DFT results

Compound  Theory  Remark  Enthalpy of reaction at 298 K [kJ mol⁻¹]
the gas-phase ligand exchange Co(CH2CHCH2)(CO)3 + BH3 → CoH(CO)3 + BH2CH2CHCH2  r2SCAN-D4//ωB97X-D3(BJ)  not checked against measurements  70.6